With r2SCAN meta-GGA, we obtain for Ga<sub>5</sub>InBAs<sub>7</sub> [R3m] (+3% uniaxial strain along [0001], other dimensions held) a mean nearest-neighbor separation of 2.410 angstrom, a shortest Ga–X distance (X in the first shell) of 2.456 angstrom and a longest center-to-vertex distance in the Ga coordination polyhedron of 2.502 angstrom.
With r2SCAN meta-GGA, we obtain for Al<sub>4</sub>CuIr<sub>5</sub> [P4/mmm] (on the lattice of Ni5CuAl4) a mean nearest-neighbor separation of 2.445 angstrom and an avg. 1NN shell distance (Ir site) of 2.610 angstrom.
With HSE06 hybrid DFT, we obtain for TlGaMgSe<sub>2</sub>Te<sub>2</sub> [C2] (+1.5% shear strain between [001] and [010]) a mean nearest-neighbor separation of 2.557 angstrom, a shortest Ga–X distance (X in the first shell) of 2.435 angstrom and a longest center-to-vertex distance in the Ga coordination polyhedron of 2.636 angstrom.
Calculations on Al [Fm-3m] (+1.12% shear strain between [001] and [110]) with r2SCAN meta-GGA yield a mean nearest-neighbor separation of 2.813 angstrom, a shortest Al–X distance (X in the first shell) of 2.813 angstrom and a longest center-to-vertex distance in the Al coordination polyhedron of 2.836 angstrom.